DFT results

formula, space group, case, functional, result
tetragonal Y3ZnAl2, P4/mmm, -, PBEsol, "lowest Γ-point phonon frequency excluding acoustic modes (imaginary reported as negative) 96.78 cm^-1; ρab (phonon-limited, 300 K) 34.02 micro-ohm cm; 300 K lattice-scattering resistivity along c 42.41 micro-ohm cm; total EPC strength λ 0.292; mean free path le of conduction electrons at 300 K 7.091 nm"
rhombohedral PdAu2Zn2, R-3m, -1.5% biaxial strain parallel to (0001), r²SCAN, lowest Γ-point phonon frequency excluding acoustic modes (imaginary reported as negative) 97.69 cm^-1